Simulation summary

Compound	System	Functional	Remark	C_Q (e²qQ/h) of ²H [MHz]	η_Q
low-density non-crystalline InGaZnO4 (mass density 5.24 g/cm³)	H atom (neighbours Ga at 1.59 Å (which has 4 O), Zn at 1.91 Å (3 O); nearest O at 2.76 and 2.84 Å) at an O vacancy holding two H (charge 0; as two H on metals; the missing O was bonded to 2 Ga and 1 Zn; nearest metals Ga at 1.9 Å, Zn at 2.1 Å, Ga at 2.2 Å, In at 3.4 Å and Ga at 3.7 Å)	HSE06 on r2SCAN geometries	such values missed their lab check, which had only other elements; a learned potential made the glass	0.087	0.09